DFT results

Crystal, Case, Functional, Remark, "Second-lowest minority-spin Zr d conduction-band level, mean energy above the VBM [eV]", Lower band edge of the second-lowest Zr d minority-spin level in the CB above the VB edge [eV], "E_max of the second-lowest minority-spin Zr d level in the CB, referenced to the valence band maximum [eV]", "Filling of the second minority-spin Zr d level counted up from the lowest, in the conduction band [%]", Localisation on Zr of the next-to-lowest minority-spin Zr d level in the conduction band [%]
P63mc phase of GaN incorporating 2.7×10²¹ Zr atoms per cm³ in place of 6.25% of its Ga atoms, "neutral dopants in a periodic supercell, undoped r2SCAN lattice parameters, without SOC", HSE06 on r²SCAN geometries, "not checked against measurements; dopant states pin the Fermi level, so the carrier count is an estimate", 6.01, 5.77, 6.39, 0.0, 50